{"compound": "amorphous phase of GeSe₂", "system": "one CO molecule, lowest-energy interstitial site of one cell, centre 3.63 Å from the nearest pristine host atom, shortest contact with the host C···Se 3.45 Å, static configuration", "method": "r2SCAN+rVV10", "remark": "a learned potential made the glass", "total Bader charge of the molecule [e]": -0.05, "internuclear distance of the molecule's bond [Å]": 1.138, "maximum displacement magnitude among the glass matrix atoms [Å]": 0.12, "host strain energy [eV]": 0.01}
{"compound": "amorphous phase of MgAl₂O₄", "system": "one N2 molecule, lowest-energy interstitial site of one cell, centre 2.28 Å from the nearest pristine host atom, shortest contact with the host N···Mg 2.10 Å, static configuration", "method": "r2SCAN+rVV10", "remark": "a learned potential made the glass; bonds of the glass change", "total Bader charge of the molecule [e]": -0.11, "internuclear distance of the molecule's bond [Å]": 1.111, "maximum displacement magnitude among the glass matrix atoms [Å]": 0.43, "host strain energy [eV]": 0.37}
{"compound": "amorphous phase of La₂Si₂O₇", "system": "one triplet O2 molecule, at the transition state in the bottleneck of one cell, centered 1.75 Å from the nearest atom of the unperturbed glass, shortest contact O···O 2.45 Å", "method": "r2SCAN+rVV10", "remark": "a learned potential made the glass; bonds of the glass change; the search can miss sites where the gas takes an electron or reacts; the barrier is only a lower bound for its path; a lower path may be missing", "total Bader charge of the molecule [e]": -0.20, "spin moment on the molecule normalized to the free-molecule value": 0.91, "internuclear distance of the molecule's bond [Å]": 1.244, "maximum displacement magnitude among the glass matrix atoms [Å]": 1.04, "host strain energy [eV]": 1.07}
{"compound": "PSG with a 1:8 P:Si atomic ratio (modeled as Si₃₂P₄O₇₄)", "system": "one NO molecule, at one cell's bottleneck, in a ring of 6 Si, 2 P and 8 O atoms, centred 1.5 Å from the nearest atom of the undisturbed glass, closest contact N to O 2.16 Å, at the transition state", "method": "r2SCAN+rVV10", "remark": "the glass is a bond-switching model; the search can miss sites where the gas takes an electron or reacts", "total Bader charge of the molecule [e]": -0.11, "spin moment on the molecule normalized to the free-molecule value": 0.99, "internuclear distance of the molecule's bond [Å]": 1.179, "maximum displacement magnitude among the glass matrix atoms [Å]": 0.91, "host strain energy [eV]": 0.49}
{"compound": "amorphous phase of MgSiO₃", "system": "one H2O molecule, lowest-energy interstitial site of one cell, centre 1.61 Å from the nearest pristine host atom, shortest contact with the host H···O 1.29 Å, static configuration", "method": "r2SCAN+rVV10", "remark": "a learned potential made the glass; bonds of the glass change; for the intact gas, which may also react with the glass", "total Bader charge of the molecule [e]": -0.07, "length of the molecule's longest bond [Å]": 1.107, "maximum displacement magnitude among the glass matrix atoms [Å]": 1.22, "host strain energy [eV]": 0.85, "residual strain energy after gas removal [eV]": 0.10}
{"compound": "amorphous phase of Ga₂O₃", "system": "one N2 molecule, at one cell's bottleneck, in a ring of 6 Ga and 6 O atoms, centred 1.16 Å from the nearest atom of the undisturbed glass, closest contact N to O 2.31 Å, at the transition state", "method": "r2SCAN+rVV10", "remark": "a learned potential made the glass; bonds of the glass change; for the intact gas, which may also react with the glass; a lower path may be missing", "total Bader charge of the molecule [e]": -0.14, "internuclear distance of the molecule's bond [Å]": 1.119, "maximum displacement magnitude among the glass matrix atoms [Å]": 1.26, "host strain energy [eV]": 2.77}
{"compound": "amorphous phase of GeS₂", "system": "one Cl2 molecule, lowest-energy interstitial site of one cell, centre 3.15 Å from the nearest pristine host atom, shortest contact with the host Cl···S 3.07 Å, static configuration", "method": "r2SCAN+rVV10", "remark": "a learned potential made the glass; for the intact gas, which may also react with the glass", "total Bader charge of the molecule [e]": -0.10, "internuclear distance of the molecule's bond [Å]": 2.023, "maximum displacement magnitude among the glass matrix atoms [Å]": 0.24, "host strain energy [eV]": 0.06}
{"compound": "amorphous phase of Hf₂Si₂O₅N₂", "system": "one H2 molecule, at one cell's bottleneck, in a ring of 3 Hf, 2 Si, 2 N and 3 O atoms, centred 1.61 Å from the nearest atom of the undisturbed glass, closest contact H to O 1.75 Å, at the transition state", "method": "r2SCAN+rVV10", "remark": "a learned potential made the glass", "total Bader charge of the molecule [e]": -0.03, "internuclear distance of the molecule's bond [Å]": 0.759, "maximum displacement magnitude among the glass matrix atoms [Å]": 0.71, "host strain energy [eV]": 0.59}